Calculated properties

At the HISS level, RbCuO2 (100) in Cmcm (12.1 Å film) shows a computed Eg^dir of 3.587 eV.
At the r2SCAN level, a neutral Zr-on-Hf antisite in HfZrAs2S2 in C2 (30-atom cell) shows an average outward breathing displacement of the defect's nearest neighbours of 0.013 Å and a maximum host-atom displacement of 0.026 Å.
According to r2SCAN, the Va(Au)⁰ defect (11-fold site) in Au7Ag2In2 in C2/m (33-atom cell) has a N(E) within ~0.4 eV of EF of 0.297 states/eV per atom.
At the PBEsol level, the Au(Ge)⁰ defect (site 1 of 3) in Ca2AuCu3Ge4 in P-4m2 (30-atom cell) shows a N(E) within ~0.4 eV of EF of 0.387 states/eV per atom.
At the r2SCAN level, the Re(Mo) defect in MoP in P3m1 (1 in 18) shows a N(E) within ~0.4 eV of EF of 0.373 states/eV per atom.
According to v2-sregTM, the (010) surface of Ag3Cd2BiO6 in C2/m (5.1 Å film) has an EA of 4.79 eV.
According to optB88-vdW, the (100) surface of Mg5In2Ga in I4/mmm (11.1 Å film) (remark: doubtful: it includes the strain energy of another functional's geometry) has an E_surf of 0.70 J/m².
According to PBEsol, a neutral Na vacancy (8-fold site) in Na3AlF6 in P21/c (40-atom cell) has a total spin magnetic moment of the cell of 1 Bohr magnetons and a maximum site-projected spin moment of 0.092 Bohr magnetons.
According to PBEsol, WCo8 (001) in I4/mmm (7.0 Å film) has a ⟨dNN⟩ of 2.384 Å, a slab thickness between the outermost nuclei of 5.203 Å and a minimum nearest-neighbour distance of 2.374 Å.
At the rev-vdW-DF2 level, Al5GaSe6 in Cm shows a computed energy band gap of 1.16 eV.
At the rVV10 level, ZrSn3SSe7 in P1 shows a computed ε(lowest unoccupied) − ε(highest occupied) of 0.000 eV.
At the HSE06+D3(BJ) level, Bi substituting for Nb (6-fold site) in Nb2W2S7Te in Cm (1 in 8) (remark: doubtful: the cells may differ in a second way, such as a distortion that only some of them made, so their differences needn't come from the stated change) shows a N(E) within ~0.4 eV of EF of 0.220 states/eV per atom.
At the rMS-RPBEl level, IrAl3 (0001) in P6_3/mmc (15.5 Å film) shows an E_vac − EF of 3.77 eV.
At the HISS level, the Va(Se)⁰ defect (site 3 of 3) in Hf2TaS3Se3 in P3m1 (36-atom cell) shows a N(E) within ~0.4 eV of EF of 0.243 states/eV per atom.
At the HSE06 level, a neutral In-on-Rh antisite in RhIn6 in P4/mmm (28-atom cell, Rh-rich) (remark: doubtful: it includes the strain energy of another functional's geometry) shows a formation enthalpy of 2.31 eV.
At the r2SCAN level, a neutral Al vacancy in NbMoAlC in P63mc (32-atom cell, from the pure elements) (remark: doubtful) shows a formation enthalpy of 2.66 eV.
At the HSE06 level, güggenite (MgCu2O3) shows a N(E) within ~0.4 eV of EF of 0.253 states/eV per atom.
At the PBEsol level, the Va(Zn)⁰ defect in YZrZn4 in F-43m (24-atom cell, from the pure elements) shows a formation enthalpy of 1.73 eV.
According to PBEsol, RuSn3Pb5 in Amm2 has a volume of 26.6 Å³ per atom.
At the PET-OMAD-S (machine-learned potential) level, the P(S) defect in AgSO4 in P-1 (1 in 6) shows a substitution energy E_sub of -1.67 eV.
According to PET-OMAD-S (machine-learned potential), ZrTiSi (001) in I4/mmm (22.0 Å film) has an E_surf of 1.52 J/m².
According to PBE0-1/3, V substituting for Cr in Mg2InCr3S8 in R-3m (1 in 6) (remark: not the ground state) has a computed max. energy gap near EF of 3.419 eV, a computed ε(lowest unoccupied) − ε(highest occupied) of 3.419 eV, a total spin magnetic moment of the cell of 17 Bohr magnetons and a maximum site-projected spin moment of 3.015 Bohr magnetons.
According to r2SCAN+D3(BJ), a two-dimensional structure of SnZnS2 in Cm (1 layer) has a me* of 0.35 m₀.
At the HSE06 level, Zr3CoGe2 (100) in Pnma (16.0 Å film) shows a N(E) within ~0.2 eV of EF of 0.503 states/eV per atom.